tetragonal Mn3FeAl4 (P4/mmm) (+1.5% biaxial strain in the (110) plane) was studied in v2-sregTM, where its DOS within ~0.2 eV of E_F equals 0.614 states/eV per atom, its spin polarization around the Fermi energy equals -38.49 % and its maximum site-projected spin moment equals 2.117 μB.
Within PBEsol, orthorhombic Nb5Mo (Cmmm) (-2.4% uniaxial strain along [010]) is found to have a DOS within ~0.2 eV of E_F of 1.198 states/eV per atom, a strain energy of 1.559 meV atom⁻¹ and a uniaxial tensile stress (negative in compression) of -1.376 GPa.